Simulation summary

Calculations on a neutral La interstitial ($\mathrm{La_{i}}$) in CoLaSrH$_{6}$ (F$\bar{4}$3m) (36-atom supercell) with PBEsol+DMFT yield a max. long-lived d moment (PM state) of 0.479 Bohr magnetons and a max. d-shell μ$_{inst}$ of 1.377 Bohr magnetons.